| compound | symmetry | system | theory | result |
|---|---|---|---|---|
| rhombohedral Sn$_4$Au$_2$Pd | R$\bar{3}$m | - | DFT (PBEsol) | computed band gap 0.0 eV |
| rhombohedral GaInSc$_5$N$_7$ | R3m | - | HSE06 hybrid DFT | computed smallest direct gap 2.574 eV; hole mass (harmonic mean over directions) 0.627 m_e |
| orthorhombic yttrium indate (YInO$_3$) | Pnma | (001) biaxial strain, ε = +1.5% | HSE06 hybrid DFT | computed smallest direct gap 4.174 eV; energy relative to the unstrained cell 4.856 meV/atom; mean in-plane stress, positive in tension 3.953 GPa |
| NbPdGe | I4/mmm | - | MACE-MPA-0 (machine-learned potential) | shear modulus (Hill average) 56.75 GPa; Young's modulus (Hill average) 153.9 GPa; elastic constant C11 223.8 GPa; elastic constant C12 178.4 GPa; elastic constant C13 131.1 GPa; elastic constant C33 277.5 GPa |